First-principles data

formula; symmetry; method; remark; net moment [μB per atom]
FeAsO4; Imma; r2SCAN+U; -; 0.00
BiGaTe; Pnma; r2SCAN+rVV10; -; 0.00
Sc2Ni; Fd-3m; r²SCAN; -; 0.00
Ag2Se3; Fdd2; r2SCAN+rVV10; -; 0.00
Cu2InTe3; Cc; r2SCAN+rVV10; -; 0.00
nevskite (BiSe); P-3m1; r2SCAN+rVV10; -; 0.00
Y3InO6; R-3; r2SCAN0; -; 0.00
Mn3Ru13; Amm2; r²SCAN; -; 0.10
KWSbO6; Ima2; r2SCAN+rVV10; -; 0.00
Sm4Ag3Zn; P4/mmm; r²SCAN; 4f moments left out; 0.00
Fe3InSi2; P6/mmm; r²SCAN; -; 0.00
Ba6Pd2Ag; P-31m; r²SCAN; -; 0.00